Crystal  Space group  Functional  Mean distance from the Cd site to its 3 nearest neighbours [Å]
BaCdH2O2At2  Cm  hybrid DFT (HSE06)  2.342